Calculated properties

According to r²SCAN, MgV<sub>4</sub>GaC<sub>2</sub> (11-20) (P-6m2) (film thickness 5.8 Å) has a surface energy of 2.6 J/m².
According to PBEsol, RuCoCu (P-3m1) has a transverse speed of sound in a polycrystal of 3.150 km/s and an elastic Debye temperature of 459.4 K.
At the vdW-DF3-opt1 level, Pb<sub>4</sub>SnSSe<sub>4</sub> (010) (C2/m) (film thickness 8.5 Å) shows an ionization potential of 4.7 eV.
According to r²SCAN, Hf substituting for Ti (next to 2 As, 3 Ga and 10 Ti) in Ti10Ga3As3 (P-62m) (1 in 20) has a substitution energy of -0.1 eV.
At the PBEsol+DMFT level, HfTiTa<sub>2</sub>Si<sub>2</sub> (Fmm2) shows a largest lasting moment of a d shell in the paramagnet of 0.128 μB, a largest instantaneous moment of a d shell of 1.610 μB and a mass enhancement of the quasiparticles of 1.055.
According to r²SCAN, neutral antisite Cu on the Pd sublattice (Cu<sub>Pd</sub>) in La<sub>5</sub>PdCu<sub>2</sub> (Fmmm) (calculated in a cell of 32 atoms) has a mean outward shift of the defect site's first shell of neighbours of -0.012 Å and a largest shift of a host atom of 0.145 Å.
According to r2SCAN+rVV10+SOC, In substituting for Ge in GeSi5 (P2) (1 in 8) (remark: doubtful: it includes the strain energy of another functional's geometry) has a substitution energy of 1.3 eV.
According to r²SCAN, TaCu<sub>5</sub> (101) (P4/mmm) (film thickness 7.8 Å) has a density of states within about 0.2 eV of the Fermi level of 0.424 states/eV per atom.